DFT results

Task: estimate the transition-state theory on r2SCAN+rVV10 result for the ligand transfer F* + BCl3 → Cl* + BFCl2, which hands Cl to a top Hf atom (originally bonded to 6 F; already with 2 Cl in place of as many F) on HfF4(100) surface (in-plane supercell area: 1.52 nm2) (remark: this method missed its lab check on barriers; other bonds change too).
Answer: base-10 logarithm of the forward rate per unoccupied site in s⁻¹, from the gas at 1 Torr, 150 °C -2.3, base-10 logarithm of the forward rate per unoccupied site in s⁻¹, from the gas at 1 Torr, 250 °C -1.6, base-10 logarithm of the forward rate per unoccupied site in s⁻¹, from the gas at 1 Torr, 350 °C -1.2, log10 k (k in s⁻¹) at 150 °C, starting from the adsorbed state 5.2, log10 k (k in s⁻¹) at 250 °C, starting from the adsorbed state 6.4 and log10 k (k in s⁻¹) at 350 °C, starting from the adsorbed state 7.2

Task: estimate the transition-state theory on r2SCAN+rVV10 result for the reaction AlCH3(g) + H* → AlH(CH3)* (insertion in a surface bond) at a surface C atom at a step's edge on H-covered 4H-SiC(0001) with bilayer steps (2.62 nm² cell) (remark: not checked against measurements; a barrierless path may exist).
Answer: log10 of the rate in s⁻¹ per unoccupied site for gas-phase reactant at 1 Torr crossing the barrier at 1100 °C 0.3, log10 of the rate in s⁻¹ per unoccupied site for gas-phase reactant at 1 Torr crossing the barrier at 1350 °C 0.8 and log10 of the rate in s⁻¹ per unoccupied site for gas-phase reactant at 1 Torr crossing the barrier at 1600 °C 1.3